Calculations on orthorhombic Ti2ZrPb3O9 (Cmm2) (+4.5% shear strain between [010] and [100]) with DFT (PBE) (remark: doubtful) yield a hole mass (harmonic mean over directions) of 0.571 m_e.

With DFT (PBEsol), we obtain for tetragonal InTlAs2 (P4/mmm) a volume of 24 Å³/atom.

With optB88-vdW, we obtain for orthorhombic Au3PdSr2Ge4 (Ibam) (Ibam order with 25% unlike pairs) (remark: doubtful: it includes the strain energy of another functional's geometry) a formation energy of -0.5 eV/atom.

With DFT-LDA, we obtain for monoclinic PbBaN2C2S2Cl2 (Pm) (-1.6% uniaxial strain along [010]) (remark: doubtful) a hole mass (harmonic mean over directions) of 0.947 m_e.